DFT results

Ce2CdO2Se2 in P42/nmc / r2SCAN+U and HSE06 / highest longitudinal-optic (LO) polar mode frequency 538 cm⁻¹
orthorhombic Ta2O5 in Pbam, No. 55 / r²SCAN / highest longitudinal-optic (LO) polar mode frequency 1025 cm⁻¹
trigonal WMo2Se4S2 in P3m1, No. 156 / r2SCAN and r2SCAN+rVV10 / highest longitudinal-optic (LO) polar mode frequency 425 cm⁻¹
monoclinic LaBiO4 in P21/c, No. 14 / r²SCAN / highest longitudinal-optic (LO) polar mode frequency 652 cm⁻¹